Computed values

PBE+U gives InVNbO6 in P42nm an E_f of -2.5 eV atom⁻¹.
revPBE gives cubic perovskite SrNbO₃ in Pm3̄m (under 5 GPa pressure) a density of states N(E) averaged over approximately EF ± 0.2 eV of 0.240 states/eV per atom.